Simulation summary

Within r2SCAN linear response, NiMnS2 in P-3m1 (transition: Curie) is found to have a Weiss constant θ from linear-response J_ij of -487 K, a magnon bandwidth from linear-response theory of 291 meV and a magnon stiffness (linear response) of 678 meV Å². Within r2SCAN linear response, TlPdF3 in Pm-3m (transition: Néel) is found to have a Weiss constant θ from linear-response J_ij of -985 K, a magnon bandwidth from linear-response theory of 356 meV and a magnon velocity from linear response of 134.8 km s⁻¹. CsFeZnP2 in P21/c (transition: Néel) was studied in r2SCAN linear response, where its Weiss constant θ from linear-response J_ij equals -1558 K, its magnon bandwidth from linear-response theory equals 236 meV and its magnon velocity from linear response equals 103.1 km s⁻¹. LuMnNi4 in F-43m (transition: Curie) was studied in PBE linear response, where its Weiss constant θ from linear-response J_ij equals 349 K, its magnon bandwidth from linear-response theory equals 40 meV and its magnon stiffness (linear response) equals 166 meV Å². Within r2SCAN linear response, NiFeO(PO4) in C2/c (transition: Néel) is found to have a Weiss constant θ from linear-response J_ij of -351 K and a magnon velocity from linear response of 25.3 km s⁻¹. Within r2SCAN linear response, layered LiVO2 in R-3m is found to have a Weiss constant θ from linear-response J_ij of -177 K. In the lab, LiVO2 (R-3m) shows a Curie-Weiss temperature of -1800 K (fit above 500 K transition, paramagnetic phase). Within r2SCAN linear response, CsMn4As3 in P4/mmm is found to have a Weiss constant θ from linear-response J_ij of -2461 K. NaMn3O4 in Pm-3m (transition: Curie) was studied in r2SCAN linear response, where its Weiss constant θ from linear-response J_ij equals 116 K. Within r2SCAN linear response, V5O6 in C2/m is found to have a Weiss constant θ from linear-response J_ij of -1015 K. LiZnMn2S4 in Pc (transition: Curie) was studied in r2SCAN linear response, where its Weiss constant θ from linear-response J_ij equals 154 K. Cs4MnPF3 in P4/nmm (transition: Néel) was studied in r2SCAN linear response, where its Weiss constant θ from linear-response J_ij equals -2106 K and its magnon bandwidth from linear-response theory equals 126 meV. Ag2ReI6 in R-3 (transition: Néel) was studied in r2SCAN linear response, where its Weiss constant θ from linear-response J_ij equals -193 K. Within r2SCAN linear response, CdFe2Se4 in I-4 (transition: Curie) is found to have a Weiss constant θ from linear-response J_ij of -1214 K and a magnon bandwidth from linear-response theory of 171 meV. Within PBE linear response, K2CoPdF6 in P4/m (transition: Néel) is found to have a Weiss constant θ from linear-response J_ij of -480 K, a magnon bandwidth from linear-response theory of 326 meV and a magnon velocity from linear response of 52.9 km s⁻¹. double perovskite Ca2CrOsO6 (transition: Curie) was studied in r2SCAN linear response, where its Weiss constant θ from linear-response J_ij equals -582 K and its magnon bandwidth from linear-response theory equals 116 meV. Fe2AlB2 in P4/mbm (transition: Curie) was studied in PBE linear response, where its Weiss constant θ from linear-response J_ij equals 827 K and its magnon bandwidth from linear-response theory equals 818 meV. Within r2SCAN linear response, Rb2PdCr9S16 in P1 is found to have a Weiss constant θ from linear-response J_ij of 95 K. NaV2O5 in Pmmn was studied in r2SCAN linear response, where its Weiss constant θ from linear-response J_ij equals 199 K and its mean-field Néel temperature T_N from linear-response theory equals 284 K. Within PBE linear response, bcc Fe in Im-3m (transition: Curie) is found to have a Weiss constant θ from linear-response J_ij of 1001 K and a magnon bandwidth from linear-response theory of 400 meV. Experiment gives Fe (Im-3m) a Curie-Weiss temperature of 1093 K (paramagnetic Curie point). MnFeGaSe4 in I-4 (transition: Curie) was studied in r2SCAN linear response, where its Weiss constant θ from linear-response J_ij equals -868 K and its magnon bandwidth from linear-response theory equals 96 meV. Within r2SCAN linear response, RbMn4AsSe3 in Amm2 (transition: Néel) is found to have a Weiss constant θ from linear-response J_ij of -2335 K, a magnon bandwidth from linear-response theory of 153 meV and a magnon velocity from linear response of 41.8 km s⁻¹. Within r2SCAN linear response, Ag2ReCl6 in R-3 (transition: Néel) is found to have a Weiss constant θ from linear-response J_ij of -114 K. Within r2SCAN linear response, MnFeGaO4 in Imma (transition: Curie) is found to have a Weiss constant θ from linear-response J_ij of -1109 K and a magnon bandwidth from linear-response theory of 123 meV. YMn2As2 in P-3m1 (transition: Néel) was studied in PBE linear response, where its Weiss constant θ from linear-response J_ij equals -932 K.